Computed values

DFT-LDA run on TiHf2ZrO8 [Pm] finished: average nearest-neighbor distance around Ti (CN = 5) = 1.903 Å, average nearest-neighbor distance around Hf (CN = 5) = 1.996 Å
GGA-PBE run on V2TiHfO8 [Pm] finished: average nearest-neighbor distance around Ti (CN = 5) = 1.910 Å, average nearest-neighbor distance around Hf (CN = 5) = 2.013 Å
r²SCAN run on HfTi2VO8 [Cm] finished: average nearest-neighbor distance around Ti (CN = 5) = 1.947 Å, average nearest-neighbor distance around Hf (CN = 5) = 2.027 Å
r²SCAN run on TiHfZrGeO8 [Pm] finished: average nearest-neighbor distance around Ti (CN = 5) = 1.911 Å, average nearest-neighbor distance around Hf (CN = 5) = 2.005 Å